r²SCAN gives Al5Cu2Mn4CrSi6 (space group #99) a mass density of 5.42 g/cm³, an energy relative to the most stable decomposition products of 8 meV per atom, an energy of cohesion of 4.18 eV atom⁻¹ and a DOS at EF of 0.15 per eV per atom. r²SCAN gives Tc3N2(01-12) surface (space group #166) a surface energy γ of 2.2 J/m². r²SCAN+rVV10 predicts that In2Ir4Nb3Sb3(3 1 0) surface (space group #215) has a surface energy γ of 2.2 J/m². r²SCAN gives AlYSi (space group #63) a magnetic moment of 0.0 Bohr magnetons per atom. r²SCAN, from the optical spectrum gives Ca2Zn17 (space group R-3m) a free-carrier plasma energy of 4.90 eV. r²SCAN predicts that Pd2La2O5 (space group #84) has a magnetic moment of 0.0 Bohr magnetons per atom. r²SCAN predicts that La2SrB15H2 (space group #139) has a volume of 10 Å³ per atom. HSE06+D3 gives IrAsS3 (space group #62) (remark: without LO-TO splitting) an ω_max(Γ) of 423 1/cm. r²SCAN gives the (5 1 1) face of vaesite (NiS2) (remark: may be polar) a surface energy γ of 0.7 J/m². r²SCAN gives Cs8Ag3 (space group P-3m1) a volume of 89 Å³ per atom. r²SCAN+rVV10 predicts that MnCsP (space group #129) has a mass density of 4.60 g/cm³, an energy relative to the most stable decomposition products of -117 meV per atom and an energy of cohesion of 3.28 eV atom⁻¹. derived from HSE06, and from the Bethe-Salpeter equation (on r²SCAN's bands, from G0W0's gap), with any spin-orbit correction gives TaZnO3 (space group #2) an optical gap (first bright exciton, SOC-corrected) of 2.95 eV. r²SCAN+rVV10 gives Zn7BeTe8 (space group F-43m) a magnetic moment of 0.0 Bohr magnetons per atom. r²SCAN predicts that SnGeSi2(1 0 0) surface (space group #122) has a valence band maximum below the vacuum level of 5.1 eV. r²SCAN+rVV10 gives the (310) surface of rutile SnO2 (space group P42/mnm) a surface energy γ of 1.9 J/m². r²SCAN predicts that NbTi4CN4 (space group #186) has an enthalpy of formation of -1.7 eV atom⁻¹. r²SCAN with the gap of HSE06, with independent particles predicts that PtS (space group P42/mmc) has a k_film(193 nm) of 1.33 and a refractive index n of the film at 193 nm of 2.06. linear response in r²SCAN predicts that CuNb2Ti (space group #129) (spin-orbit: if heavy) has an electron-phonon coupling constant λ of 1.27. r²SCAN predicts that VLiS2 (space group #194) has a computed band-gap energy of 0.5 eV. r²SCAN+rVV10 gives the (10-3) surface of HgZn3Sb8 (space group P21) (remark: perhaps lowered by a distortion) a surface energy γ of 0.5 J/m². Boltzmann equation in r²SCAN+rVV10 predicts that Be4GeTe5 (space group #156) (temperature: 300) has an isotropic average of the lattice thermal conductivity tensor at room temperature (Boltzmann transport, r2SCAN meta-GGA) of 9.13 W/m-K, a κ_lat along the lowest-conductivity axis (T = 300 K, r2SCAN+rVV10) of 2.20 W/m-K, a ratio of the largest to the smallest principal lattice thermal conductivity at room temperature in r2SCAN with van der Waals interactions of 5.7, a mean fractional phonon linewidth ⟨Γ/ω⟩ at room temperature from vdW-corrected r²SCAN of 0.6 % and a wave-like tunneling fraction of the lattice thermal conductivity at room temperature from the Boltzmann transport equation with r2SCAN of 1.91 %. r²SCAN+U gives VGaO4 (space group #12) a mass density of 4.52 g/cm³ and an energy relative to the most stable decomposition products of 22 meV per atom. r²SCANh predicts that Ag3CuZnBeSi2Se7S (space group P1) has a computed minimum direct energy gap of 2.28 eV, a mass density of 5.20 g/cm³ and an energy relative to the most stable decomposition products of 34 meV per atom. r²SCAN+rVV10 gives the (221) surface of BaTaO3 (space group Pm-3m) a surface energy γ of 1.6 J/m².